First-principles data

Task: estimate the DFT (LDA) result for Ti5Re3Pt in No. 156.
Answer: bulk modulus B 238 GPa

Task: estimate the HSEsol result for Cs7LiPt4Br8Cl16 in No. 3.
Answer: magnetic moment 0.0 μ_B/atom